First-principles data

Calculations on ordered Cs0.5Rb0.5BaAs0.5Sb0.5 [P4mm] with PET-OMat-S (machine-learned potential) yield an E_mix (ref. Cs2Ba2AsSb and Rb2Ba2AsSb, both P4mm) of -0.925 meV/atom.